compound	symmetry	functional	result
Nb3CSe3	P21/m	r²SCAN	minimum Nb–C interatomic distance 2.18 Å; minimum Nb–Se interatomic distance 2.56 Å
Cu2NpSb2O4Se2	C2/m, monoclinic	r²SCAN	minimum Sb–O interatomic distance 2.03 Å; minimum Np–O interatomic distance 2.31 Å; minimum Cu–Se interatomic distance 2.49 Å
Ag4Au3In	C2/m, monoclinic	r²SCAN	minimum Ag–Au interatomic distance 2.90 Å; minimum Au–In interatomic distance 2.90 Å
Sr2ClF3	P-3m1, trigonal	r²SCAN	minimum Sr–F interatomic distance 2.42 Å; smallest fluorine–fluorine separation d_min 2.68 Å; minimum Sr–Cl interatomic distance 3.20 Å
FrRbSO4	P3m1	r²SCAN	minimum S–O interatomic distance 1.47 Å; minimum Rb–O interatomic distance 2.79 Å; minimum Fr–O interatomic distance 3.01 Å
SrZn2Bi2	I4/mmm, tetragonal	r2SCAN+rVV10	smallest zinc–zinc separation d_min 2.37 Å; minimum Zn–Bi interatomic distance 2.91 Å; minimum Sr–Bi interatomic distance 3.67 Å
BaSrZn2	P4/mmm, tetragonal	r²SCAN	minimum Ba–Zn interatomic distance 3.45 Å; minimum Sr–Zn interatomic distance 3.45 Å
Mg2Ag7Sn2	C2/m, monoclinic	r²SCAN	smallest silver–silver separation d_min 2.77 Å; minimum Ag–Sn interatomic distance 2.79 Å; minimum Mg–Ag interatomic distance 2.87 Å